| crystal | space group | method | width of the hyperbolic region [eV] | avg. Im ε<sub>inter</sub> for λ from 800 to 2500 nm |
|---|---|---|---|---|
| hexagonal CaLaRh<sub>4</sub>In<sub>2</sub> intermetallic | P-6m2 | r2SCAN | 0.00 | 41 |
| Ta5VRh2 | P-4m2 | r2SCAN | 0.00 | 59 |
| orthorhombic SrAu<sub>3</sub> intermetallic | Pmmm | r2SCAN | 0.00 | 7.0 |
| orthorhombic CaMg<sub>3</sub>Cu intermetallic | Cmmm | r2SCAN | 0.00 | 41 |
| Y3AgAl8 | R3m | r2SCAN | 0.00 | 48 |
| tetragonal SrRuZn<sub>2</sub>Ga intermetallic | P4/mmm | r2SCAN | 0.00 | 5.1 |
| orthorhombic La<sub>5</sub>YAg<sub>6</sub> intermetallic | Cmmm | r2SCAN | 0.00 | 26 |
| CrSb2F | I4/mmm | r2SCAN | 0.00 | 38 |
| rhombohedral YPd<sub>2</sub>CuAl<sub>4</sub> intermetallic | R-3m | r2SCAN | 0.00 | 30 |
| SrCu3Ge | P4/nmm | r2SCAN | 0.00 | 20 |
| orthorhombic Mg<sub>3</sub>Au<sub>4</sub>Zn<sub>4</sub> intermetallic | Immm | r2SCAN | 0.00 | 60 |
| orthorhombic Ca<sub>3</sub>ZnGa<sub>2</sub> intermetallic | Cmmm | r2SCAN | 0.00 | 12 |
| tetragonal Pt<sub>12</sub>In<sub>3</sub>Sb (platinum indium antimonide) | P4/mmm | r2SCAN | 0.00 | 33 |
| tetragonal HfZrPd intermetallic | I4mm | r2SCAN | 0.00 | 31 |
| Tm2NiAs2 | P63/mmc | r2SCAN | 0.14 | 14 |
| trigonal C<sub>3</sub>N<sub>3</sub>Sn<sub>2</sub>Ti<sub>8</sub> | P-3m1 | r2SCAN | 0.00 | 40 |
| Au5Sn6 | C2/m | r2SCAN | 0.00 | 75 |
| PdPt4Zn5 | P4/mmm | r2SCAN | 0.00 | 14 |
| La8RuCu2 | C2/m | r2SCAN | 0.00 | 54 |
| monoclinic Y<sub>3</sub>Pd<sub>4</sub>Zn<sub>7</sub> intermetallic | C2/m | r2SCAN | 0.00 | 49 |
| Ca2CuAg | Amm2 | r2SCAN | 0.00 | 26 |
| YNi5Si2 | Immm | r2SCAN | 0.00 | 47 |
| tetragonal V<sub>7</sub>Co intermetallic | I4/mmm | r2SCAN | 0.00 | 69 |
| WPd6Cu | P4/mmm | r2SCAN | 0.00 | 52 |